{"compound": "(010)-oriented orthorhombic Au3In5Sb surface", "space_group": "Imm2", "system": "slab thickness = 7.0 Å", "method": "r2SCAN meta-GGA", "work function [eV]": 4.14}
{"compound": "hexagonal VNiP", "space_group": "P-62m", "system": "Ag incorporated on the Ni sublattice, site fraction 1/9", "method": "r2SCAN meta-GGA", "substitution energy [eV]": 3.16}
{"compound": "monoclinic AgInSn", "space_group": "P2/m", "system": "neutral Sn vacancy, 24-atom supercell", "method": "HSE06 hybrid DFT", "density of states within about 0.4 eV of the Fermi level [states/eV per atom]": 0.335}
{"compound": "RaCdSbF", "space_group": "P4/nmm", "system": "As substituting for Sb, 1 in 8", "method": "DFT (PBEsol)", "substitution energy [eV]": -0.12}
{"compound": "monoclinic As2SSe2", "space_group": "C2/m", "system": "Si incorporated on the As sublattice (6-fold site), site fraction 1/12", "experiment": "undoped As2SSe2 (amorphous): optical gap 1.62 eV (298 K, photon energy where absorption coefficient is about 8 cm-1, optical transmission)", "method": "HSE06+D3(BJ)", "calculated widest gap near the Fermi level [eV]": 0.936, "calculated gap between filled and empty levels [eV]": 0.000}
{"compound": "VMo2", "system": "(010)-oriented slab, ~11 Å slab cut parallel to the {110} planes of the cubic parent structure", "method": "rMS-RPBEl", "density of states within about 0.2 eV of the Fermi level [states/eV per atom]": 0.840}
{"compound": "tetragonal Zr4MoIn3", "space_group": "P4/mmm", "system": "neutral In vacancy (13-fold site), 32 atoms per supercell, pure elements as reference", "method": "r2SCAN meta-GGA", "formation energy [eV]": 1.71}
{"compound": "IrP2", "space_group": "P21/c", "method": "AM05", "remark": "doubtful: it includes the strain energy of another functional's geometry", "formation energy [eV per atom]": -0.79}
{"compound": "monoclinic ordered In0.5Ga0.5S0.75Te0.25", "space_group": "Pm", "system": "Hg incorporated on the In sublattice (6-fold site), site fraction 1/8", "method": "r2SCAN+rVV10", "remark": "doubtful: it relaxed to a cell whose proportions differ from the given one's by over 8%", "substitution energy [eV]": 1.02}
{"compound": "trigonal NbWSi3C5", "space_group": "P3m1", "system": "P incorporated on the C sublattice (site 4 of 5), site fraction 1/20", "method": "rMS-RPBEl", "density of states within about 0.4 eV of the Fermi level [states/eV per atom]": 0.336}
{"compound": "In2Al4PSb5", "space_group": "P1", "system": "neutral Al vacancy (site 4 of 4), 24-atom cell, from the pure elements", "method": "DFT-LDA", "remark": "doubtful: it includes the strain energy of another functional's geometry", "formation energy [eV]": 2.96}
{"compound": "orthorhombic ordered Sn0.25Ge0.75", "space_group": "Imm2", "method": "DFT (PBEsol)", "density of states within about 0.2 eV of the Fermi level [states/eV per atom]": 0.071}
{"compound": "triclinic NaBH3", "space_group": "P-1", "system": "neutral B vacancy, 60-atom supercell", "method": "HSE06 hybrid DFT", "calculated widest gap near the Fermi level [eV]": 3.858, "calculated gap between filled and empty levels [eV]": 1.456, "net spin moment of the cell [μB]": 1, "largest spin moment on one atom [μB]": 0.027}
{"compound": "Sc4CSb2", "space_group": "I4/mmm", "system": "Sn substituting for Sb, 1 in 10", "method": "r2SCAN+SOC", "remark": "doubtful: it includes the strain energy of another functional's geometry", "substitution energy [eV]": 0.41}
{"compound": "Zr3Pt2AuAl3", "space_group": "P-62m", "system": "(10-10) surface, 5.9 Å film", "method": "HSE06 hybrid DFT", "remark": "doubtful", "work function [eV]": 3.54}
{"compound": "avogadrite (potassium tetrafluoroborate)", "space_group": "Pnma", "system": "(010) face, slab thickness = 8.2 Å", "method": "DFT (PBEsol)", "calculated band gap [eV]": 7.35}
{"compound": "orthorhombic Sc3SeS2", "space_group": "Immm", "method": "HSE12s", "density of states within about 0.2 eV of the Fermi level [states/eV per atom]": 0.445}
{"compound": "Cs2KMoBr6", "space_group": "Fm-3m", "method": "DFT (PBEsol)", "formation energy [eV per atom]": -1.43}
{"compound": "monoclinic Mg2Sn2GeO8", "space_group": "C2/m", "system": "neutral O vacancy (next to 1 Ge), 26 atoms per supercell, pure elements as reference", "method": "MACE-MPA-0 (machine-learned potential)", "formation energy [eV]": 4.62}
{"compound": "MoRu3Si2", "system": "(110)-oriented slab, slab thickness of about 8 Å, indexed in the ordered cell, Ru atoms nearest the surface replaced with Pt", "method": "rev-vdW-DF2", "work function [eV]": 4.96}
{"compound": "orthorhombic Ti2NbVO8", "space_group": "Imm2", "method": "MS-B86bl", "density of states within about 0.4 eV of the Fermi level [states/eV per atom]": 0.243, "spin polarisation near the Fermi level [%]": 94.88, "largest spin moment on one atom [μB]": 1.745}
{"compound": "(010)-oriented monoclinic yttrium niobate surface", "space_group": "P2/c", "system": "slab thickness = 5.4 Å", "method": "DFT (PBEsol)", "ionization energy [eV]": 7.04}
{"compound": "hexagonal Y6FeIn2", "space_group": "P-62m", "method": "DFT (PBEsol)", "lattice constant a [Å]": 8.481, "lattice constant c [Å]": 3.779}
{"compound": "(11-20)-oriented trigonal Hg2ZnSe3 surface", "space_group": "P3m1", "system": "slab thickness = 6.3 Å", "method": "DFT (PBEsol)", "surface energy [J/m²]": 0.25}